Computed values

| Formula | Case | Method | Remark | Result |
|---|---|---|---|---|
| Si(100)-(2×1), with one F on each dimer atom | C atom (in C5H2F6O2; bonded to O and 2 C, and to Si of the surface) of reacted hexafluoroacetylacetone (enol) (inserted into a surface Si-Si bond), coverage 0.85 per nm² | HSE06 ΔSCF on r2SCAN+rVV10 geometries | its lab check passed, but had no case like this; other products may be lower | C 1s BE (vs. E_vac of the adsorbate-free surface, one-point calibration to experiment) 292.99 eV |
| bare (0001) β-Si3N4 | C atom (bonded to H and 2 C; C-C 1.38 to 1.42 Å) of intact adsorbed HfCp(NMe2)3, coverage 0.67 × 10¹⁴ cm⁻² | HSE06 ΔSCF on r2SCAN+rVV10 geometries | its lab check passed, but had no case like this; the surface is metastable, as it has a lower form; partly dissociated, with a bond stretched by over 18%; at best metastable, as a reacted form is lower; less sure, as electrons probably drifted into a level that the hole pulls down | C 1s BE (vs. E_vac of the adsorbate-free surface, one-point calibration to experiment) 290.56 eV |
| bare C54-TiSi2(001) | C atom (bonded to 3 H and N; C-N 1.44 Å) of intact adsorbed SiH(NMe2)3, coverage 0.64 per nm² | r2SCAN ΔSCF on r2SCAN+rVV10 geometries | its lab check passed, but had no case like this; the thin slab distorts; the surface is metastable, as it has a lower form | E_B(C 1s) (E_F = 0, calibrated to one experimental line) 286.34 eV |
| clean Ta(110) surface | C atom (in CH3; bonded to 3 H, and to 3 Ta of the surface; one of 2 alike) of the adsorbed product of the step AlMe2* → AlMe* + Me* (earlier: AlMe3 monomer dissociates at its bond to Me), coverage 0.81 × 10¹⁴ cm⁻² | PBEsol ΔSCF on r2SCAN+rVV10 geometries | its lab check passed, but had no case like this; the product may have lower forms | E_B(C 1s) (E_F = 0, calibrated to one experimental line) 284.19 eV |
| Ru(0001), with a quarter layer of O in hcp hollows (2×2) | C atom (in C13H17HfO; bonded to 3 H and O) of reacted Hf(MeCp)2Me(OMe) (split into C13H17HfO (on O) and CH3 (on Ru)), coverage 0.57 per nm² | PBEsol ΔSCF on r2SCAN+rVV10 geometries | its lab check passed, but had no case like this; other products may be lower | E_B(C 1s) (E_F = 0, calibrated to one experimental line) 285.87 eV |
| hydroxylated (0001) surface of wurtzite ZnO with 5.6 bridging OH groups per nm² | C atom (bonded to H, O and 2 C) of intact adsorbed iPrOH, coverage 0.92 × 10¹⁴ cm⁻² | r2SCAN ΔSCF on r2SCAN+rVV10 geometries | the slab has an unscreened polarization field; the slab's own field lowers the top's lines by roughly 0.2 eV against the substrate's; at best metastable, as a reacted form is lower; a bond of the surface opens | C 1s BE (vs. E_vac of the adsorbate-free surface, one-point calibration to experiment) 290.09 eV |
| amorphous SiO2 with 2.1 OSiMe3 and 2.1 OH per nm² | surface C atom (bonded to 3 H, and to C of the adsorbate; level with the adsorbate-free surface's top heavy atom) beside reacted CO (turned into C2H3O (with CH3 from the slab, on Si)), coverage 0.69 per nm² | PBEsol ΔSCF on r2SCAN+rVV10 geometries | its lab check passed, but had no case like this; one small patch, and a learned potential made the glass; the surface is metastable, as it has a lower form; other products may be lower | C 1s BE (vs. E_vac of the adsorbate-free surface, one-point calibration to experiment) 289.62 eV |
| clean Mo(110) surface | C atom (in CO; bonded to O, and to 3 Mo of the surface) of the adsorbed product of the step CCTBA → CO* + C11H10Co2O5* (CCTBA dissociates at its Co-C bond), coverage 0.89 × 10¹⁴ cm⁻² | r2SCAN ΔSCF on r2SCAN+rVV10 geometries | its lab check passed, but had no case like this; the product may have lower forms | E_B(C 1s) (E_F = 0, calibrated to one experimental line) 284.51 eV |
| clean W(110) surface | C atom (bonded to H, O and 2 C) of intact adsorbed AlMe2(OiPr), coverage 0.88 × 10¹⁴ cm⁻² | PBEsol ΔSCF on r2SCAN+rVV10 geometries | its lab check passed, but had no case like this; at best metastable, as a reacted form is lower | E_B(C 1s) (E_F = 0, calibrated to one experimental line) 286.25 eV |
| clean Co(0001) surface | C atom (in C6H14N; bonded to 3 H and C; one of 4 alike) of the adsorbed product of the step SiH3(NiPr2) → SiH3* + NiPr2*, coverage 1.19 × 10¹⁴ cm⁻² | RPBE ΔSCF on r2SCAN+rVV10 geometries | its lab check passed, but had no case like this; the product may have lower forms | E_B(C 1s) (E_F = 0, calibrated to one experimental line) 284.48 eV |
| hydroxylated α-Al2O3(0001) slab carrying 15.3 bridging OH groups per square nanometer of surface | C atom (in a molecule with no bond to the surface; bonded to 4 C; C-C 1.51 to 1.54 Å) of intact adsorbed 2,2,6,6-tetramethyl-3,5-heptanedione (enol), coverage 0.73 × 10¹⁴ cm⁻² | HSE06 ΔSCF on r2SCAN+rVV10 geometries | its lab check passed, but had no case like this | C 1s BE (vs. E_vac of the adsorbate-free surface, one-point calibration to experiment) 290.77 eV |
| hydroxylated monoclinic HfO2(-111), with 2.3 terminal OH, 2.3 bridging OH and 2.3 H2O per nm² | C atom (bonded to 3 H and C; C-C 1.49 Å) of intact adsorbed acetylacetone (enol), coverage 0.76 per nm² | r2SCAN ΔSCF on r2SCAN+rVV10 geometries | its lab check passed, but had no case like this; at best metastable, as a reacted form is lower | C 1s BE (vs. E_vac of the adsorbate-free surface, one-point calibration to experiment) 290.38 eV |
| hydroxylated anatase TiO2(001) at a terminal OH coverage of 4.7 nm⁻² | C atom (in C2H8NOTi; bonded to 3 H and N; one of 2 alike) of the adsorbed product of the step (O)2Ti(NMe2)2* + H2O → (O)2Ti(NMe2)(OH)* + HNMe2 (earlier: Ti(NMe2)4 binds at O-H and loses NMe2 as HNMe2, then the grafted group loses NMe2 as HNMe2 to another O-H), coverage 0.78 × 10¹⁴ cm⁻² | r2SCAN ΔSCF on r2SCAN+rVV10 geometries | its lab check passed, but had no case like this; the real surface's full reconstruction is left out; one NMe2 had taken a further hydrogen beforehand, which the equation doesn't show; the product may have lower forms | C 1s BE (vs. E_vac of the adsorbate-free surface, one-point calibration to experiment) 292.14 eV |
| hydroxylated (001) surface of monoclinic ZrO2 with 7.5 bridging OH groups per nm² | C atom (in C9H17N2Zr; bonded to H, 2 C and Zr; one of 5 alike) of the adsorbed product of the step O-H* + ZrCp(NMe2)3 → O-Zr(C5H5)(NMe2)2* + HNMe2, coverage 0.93 × 10¹⁴ cm⁻² | PBEsol ΔSCF on r2SCAN+rVV10 geometries | its lab check passed, but had no case like this; the product may have lower forms | C 1s BE (vs. E_vac of the adsorbate-free surface, one-point calibration to experiment) 289.54 eV |
| clean (010) face of orthorhombic NiSi (Pnma, shortest axis b) | C atom (bonded to 3 H and C; one of 9 alike) of intact adsorbed Ta(NtBu)(NEt2)3, coverage 0.44 × 10¹⁴ cm⁻² | r2SCAN ΔSCF on r2SCAN+rVV10 geometries | its lab check passed, but had no case like this; the thin slab distorts; the surface is metastable, as it has a lower form | E_B(C 1s) (E_F = 0, calibrated to one experimental line) 285.57 eV |
| diamond(111), with one H on each top C atom | surface C atom (bonded to 3 C, and to Hf of the adsorbate; 0.1 Å above the adsorbate-free surface's top heavy atom) beside the adsorbed product of the step C-H* + Hf(NMe2)4 → C-Hf(NMe2)3* + HNMe2, coverage 1.14 × 10¹⁴ cm⁻² | r2SCAN ΔSCF on r2SCAN+rVV10 geometries | its lab check passed, but had no case like this; the product may have lower forms | C 1s BE (vs. E_vac of the adsorbate-free surface, one-point calibration to experiment) 286.91 eV; C 1s binding energy shift relative to the substrate peak -1.29 eV; C 1s BE shift from the substrate line (initial-state part only) -0.97 eV; screening component of the substrate-referenced carbon 1s binding-energy shift -0.32 eV |
| surface-hydroxylated bixbyite-structured In2O3(111) bearing 3.4 bridge-bonded OH per nm² | C atom (in C6H18N3Sn; bonded to 3 H and N; one of 6 alike) of the adsorbed product of the step O-H* + Sn(NMe2)4 → O-Sn(NMe2)3* + HNMe2, coverage 0.56 × 10¹⁴ cm⁻² | HSE06 ΔSCF on r2SCAN+rVV10 geometries | its lab check passed, but had no case like this; the product may have lower forms | C 1s BE (vs. E_vac of the adsorbate-free surface, one-point calibration to experiment) 290.07 eV |
| clean Si0.5Ge0.5(100)-p(2×2) with buckled dimers | C atom (bonded to 3 H and N; one of 2 alike) of intact adsorbed HNMe2, coverage 0.82 × 10¹⁴ cm⁻² | r2SCAN ΔSCF on r2SCAN+rVV10 geometries | one random arrangement of the alloy | C 1s BE (vs. E_vac of the adsorbate-free surface, one-point calibration to experiment) 291.36 eV |
| bare Cu(111) | C atom (bonded to 3 H and C; one of 6 alike) of intact adsorbed SiH2(NHtBu)2, coverage 0.67 per nm² | RPBE ΔSCF on r2SCAN+rVV10 geometries | its lab check passed, but had no case like this; the hole is probably overscreened in this small cell; a charge-transfer final state, so the main line may lie higher | E_B(C 1s) (E_F = 0, calibrated to one experimental line) 285.48 eV |
| clean (100) surface of TiN | C atom (in C12H29N3Ta; bonded to N and 3 C) of the adsorbed product of the step Ta(NtBu)(NEt2)3 → Ta(NtBu)(NEt2)2* + NEt2*, coverage 0.86 × 10¹⁴ cm⁻² | RPBE ΔSCF on r2SCAN+rVV10 geometries | its lab check passed, but had no case like this; the product may have lower forms; the hole is probably overscreened in this small cell | E_B(C 1s) (E_F = 0, calibrated to one experimental line) 287.04 eV |
| bare hexagonal La2O3(0001) | C atom (bonded to H and 2 C, and to La of the surface; one of 2 alike) of intact adsorbed aniline, coverage 0.83 per nm² | PBEsol ΔSCF on r2SCAN+rVV10 geometries | its lab check passed, but had no case like this; a little less sure, as it converged slowly | C 1s BE (vs. E_vac of the adsorbate-free surface, one-point calibration to experiment) 289.72 eV |
| clean (10-10) surface of AlN | C atom (in C2H6N; bonded to 3 H and N; C-N 1.46 Å) of reacted W(NtBu)2(NMe2)2 (split into C10H24N3W (on Al and N) and C2H6N (on Al)), coverage 0.59 × 10¹⁴ cm⁻² | HSE06 ΔSCF on r2SCAN+rVV10 geometries | its lab check passed, but had no case like this; other products may be lower | C 1s BE (vs. E_vac of the adsorbate-free surface, one-point calibration to experiment) 289.78 eV |